At the r2SCAN, from the Fermi surface level, Ba4Bi5Te3 (P4/mmm) shows a mean plasma frequency of 3.07 eV.
According to r²SCAN, paraelectric LiNbO3 (R-3c) has a magnetic moment of 0.0 μB/atom.